Computed values

r2SCAN gives TaAl3 (tantalum trialuminide) [I4/mmm] (D0₂₂, equal biaxial tensile strain within the (110) plane, zero stress along the plane normal) a volume strain εV at 12% in-plane biaxial strain of 22.3 %.